At the HSE06 hybrid DFT level, Cd2Si3Se8 (P-4) shows a calculated E_g (direct) of 2.80 eV and a calculated band gap including spin-orbit coupling of 2.79 eV.